Compound & Symmetry & Method & Remark & Electron effective mass m* [m_0] \\
\hline
Si₂STeSe₂ & Cm, #8 & rVV10 & - & 0.56 \\
Al$_4$BAs$_5$ & R3m, No. 160 & GGA-PBEsol & - & 0.10 \\
ZnIn$_2$GeO$_6$ & R3, No. 146 & r²SCAN & - & 0.21 \\
Sr$_4$SnPbO$_8$ & C2/m, No. 12 & LDA & - & 0.50 \\
CaPb$_3$F$_8$ & Pm-3m, No. 221 & GGA-PBEsol & - & 2.33 \\
Ag2GaAlSe4 & I-42m & rMS-RPBEl & - & 0.10 \\
Rb$_3$TlSi$_2$Se$_6$ & P1, No. 1 & r²SCAN & doubtful & 1.54 \\
K$_2$SCl$_6$ & Fm-3m, No. 225 & AK13 & - & 0.89 \\
InSiS3 & C2/m & HSE06+D3(BJ) & - & 0.54 \\
Cd$_5$S$_4$Te & R3m, No. 160 & HSE & - & 0.14 \\
Cd$_2$HgZnTe$_4$ & P-4m2, No. 115 & GGA-PBEsol & doubtful: the gap is so narrow that the bands may be inverted & 0.03 \\
KAgH$_2$F$_4$ & I422, No. 97 & mBEEF & - & 0.62 \\